According to r²SCAN+rVV10, TaCoBa₂Se₆ [P3̄m1, #164] has a formation energy of -1.4 eV per atom.
At the DFT (PBE) level, C40 Al₂W shows a formation energy of 0.0 eV per atom.
At the r2SCAN meta-GGA level, CuCs₄O₄ [C2/m, #12] shows a formation energy of -1.1 eV per atom.
According to r²SCANh, Ac₂SrSeF₆ [P3̄m1, #164] has a formation energy of -4.2 eV per atom.
At the r²SCAN+D4 level, As₈S₉Cl₂ [Cm, #8] shows a formation energy of -0.2 eV per atom.
At the r²SCAN+U level, MoFe₂Li₂O₅ [P1̄, #2] shows a formation energy of -1.8 eV per atom.
According to r2SCAN meta-GGA, NaCl-type TmN has a formation energy of -2.1 eV per atom. In experiments on it, the formation enthalpy is -334 kJ/mol (rock salt).
According to r²SCAN+rVV10, FeGaGe [P4/nmm] has a formation energy of 0.0 eV per atom.
According to DFT (PBE), In₅LiS₄ [F4̄3m, #216] has a formation energy of -0.6 eV per atom.
According to DFT (PBE), LuRb₃Cl₆ [Fm3̄m, #225] has a formation energy of -2.1 eV per atom.
According to r²SCAN+rVV10, PdK₂Cl₄ [I4/mmm, #139] has a formation energy of -1.7 eV per atom. In the lab, PdK2Cl4 (P4/mmm) shows a formation enthalpy of -1095 kJ/mol (298.15 K).
According to r²SCANh, LiNa₂As [P6₃/mmc, #194] has a formation energy of -0.7 eV per atom.
According to r2SCAN meta-GGA, CaBaSbAs [P2₁2₁2₁, #19] has a formation energy of -1.2 eV per atom.
At the r2SCAN meta-GGA level, Au₄La₃Si₄ [Pmmn, #59] shows a formation energy of -0.8 eV per atom.
According to r²SCAN+U, UIrO6 [R-3] has a formation energy of -1.9 eV per atom.
At the r2SCAN meta-GGA level, Cu₂HfP₂ [P3̄m1, #164] shows a formation energy of -0.7 eV per atom.
At the DFT (PBE) level, AlLuO₃ perovskite shows a formation energy of -3.3 eV per atom.
According to r2SCAN meta-GGA, Ga₂Au₄Sc₃ [Amm2, #38] has a formation energy of -0.8 eV per atom.
At the r²SCAN+rVV10 level, ReCr₂Li₄O₇ [P1, #1] shows a formation energy of -2.2 eV per atom.
At the r2SCAN meta-GGA level, PbCuVO4(OH) [Pnma] shows a formation energy of -1.7 eV per atom.
At the r²SCAN+rVV10 level, PdTiAs [P6̄2m, #189] shows a formation energy of -0.8 eV per atom.
According to r2SCAN meta-GGA, ScPt2Ga [Fm-3m] (no spin) has a formation energy of -1.0 eV per atom.
At the DFT (PBE) level, GaTeCl [Pnnm, #58] shows a formation energy of -0.7 eV per atom.
At the r²SCAN+U level, CrNiO₃ [P1̄, #2] shows a formation energy of -1.7 eV per atom.
According to r2SCAN meta-GGA, Hg₃Tl₂S₄ [C2/c, #15] has a formation energy of -0.3 eV per atom.
According to r²SCAN+rVV10, BeMn₄Zr₂N₂ [I4mm, #107] has a formation energy of -0.8 eV per atom.
At the r2SCAN meta-GGA level, AlVMn₂ [Fm3̄m, #225] shows a formation energy of -0.4 eV per atom.
At the r²SCAN+rVV10 level, chalcopyrite InAgS₂ [I4̄2d, #122] shows a formation energy of -0.6 eV per atom.
According to HSEsol, MgTlBr₃ [Pnma, #62] has a formation energy of -1.3 eV per atom.
According to r²SCAN+rVV10, HgPtC₂N₂ [P2₁, #4] has a formation energy of 0.3 eV per atom.
At the r2SCAN meta-GGA level, Sm2Mg3Hg [R-3m] shows a formation energy of -0.3 eV per atom.
At the r2SCAN meta-GGA level, CrCuSe₂ [R3m, #160] shows a formation energy of -0.6 eV per atom.